## BaBiSe2F in P4/nmm
r2SCAN+rVV10 results
net magnetic moment μ: 0.00 μB/atom

## Ta2N3 in Cmcm
r²SCAN results
average volume per atom: 10.5 Å^3/atom

## cesium cadmium selenide (Cs4CdSe3) in P-6
r²SCAN results
mass per unit volume: 4.37 g cm⁻³
ΔE vs. competing phases: 80 meV/atom
cohesive energy: 2.60 eV per atom

## Nb-Mn-Co-Ga compound Nb2MnCo2Ga in R-3m, double counting: fixed, kelvin: 600
PBEsol+DMFT at 600 K with a fixed double counting results
magnetic-ion contribution to the states at the poorer edge of the DMFT gap (0 if there is no gap or a wide band sets it): 0.0 %

## calcium uranium oxide (Ca3UO6) in R3
r²SCAN results
net magnetic moment μ: 0.00 μB/atom

## Li3Ni9BC2 in P-62m
r²SCAN results
average volume per atom: 9.9 Å^3/atom

## MnSiN2 in I-42d
r²SCAN results
maximum altermagnetic spin splitting: 0.30 eV
mean altermagnetic band splitting: 0.054 eV
energy of the lowest non-altermagnetic order relative to the lowest altermagnetic order: 170.7 meV per magnetic atom

## V2AlC MAX phase in P63/mmc
GGA-PBE results
mass per unit volume: 4.87 g cm⁻³
ΔE vs. competing phases: -54 meV/atom
cohesive energy: 6.04 eV per atom
N(EF): 0.61 per eV per atom
expt.: density = 4.81 g/cm³ (polycrystal)

## Fe-Tc-Ga compound Fe2TcGa in Fm-3m
r²SCAN results
mass per unit volume: 8.91 g cm⁻³
ΔE vs. competing phases: 168 meV/atom
cohesive energy: 4.60 eV per atom
N(EF): 0.55 per eV per atom

## magnesium gold chloride (MgAu2Cl4) in C2/m
r2SCAN+rVV10 results
calculated Eg: 2.24 eV

## cesium nickel phosphide (Cs2NiP2) in Cmcm
HSE06 with spin-orbit coupling results
difference between the direct and fundamental band gaps (HSE06+SOC): 0.34 eV
Eg(HSE06) − Eg(HSE06+SOC): 0.00 eV

## tantalum rhodium hydride (TaRh3H) in Pm-3m
GGA-PBE results
mass per unit volume: 13.31 g cm⁻³
ΔE vs. competing phases: 7 meV/atom
cohesive energy: 6.00 eV per atom
N(EF): 0.61 per eV per atom

## Gd2Au in Pnma
r²SCAN results
average volume per atom: 27.2 Å^3/atom

## YScSi2O7 in C2
r²SCAN results
net magnetic moment μ: 0.00 μB/atom

## Sc2Zr3Co13 in P3m1
LDA results
remark: the magnetic order is undecided
net magnetic moment μ: 0.00 μB/atom

## potassium iron oxide (KFe3O6) in P6_322
r2SCAN+U results
ΔEf: -1.47 eV per atom

## SbAs2 in P-3m1
r²SCAN results
average volume per atom: 25.3 Å^3/atom

## lead nickel oxide (PbNi3O6) in P-1
r2SCAN+U results
calculated Eg: 0.74 eV

## CoRhTe2I2 in Cm
r2SCAN+rVV10 results
ΔEf: -0.28 eV per atom

## rubidium indium hydride (RbInH2) in Cmcm
DD-r2SCANH with spin-orbit coupling results
minimum direct energy gap less the fundamental gap with the dielectric-dependent hybrid DD-r²SCANH: 0.03 eV

## thallium protactinium fluoride (TlPaF6) in Cmme
r²SCAN results
average volume per atom: 18.0 Å^3/atom

## γ-Ag2WO4 in Fd-3m
r2SCANh results
net magnetic moment μ: 0.00 μB/atom

## lithium copper oxide (LiCuO) in Cmme
HSE results
calculated Eg: 2.44 eV

## K2MgSbI in Pmmn
optB86b-vdW results
mass per unit volume: 3.33 g cm⁻³
ΔE vs. competing phases: 56 meV/atom